Computed values

formula & space group & theory & lattice parameter a [angstrom] & cell length b [angstrom] & lattice constant c [angstrom] & β (conventional cell) [degrees] \\
\hline
In2AlPAs2 & Cm & PBE & 13.92 & 4.210 & 5.957 & 115.2 \\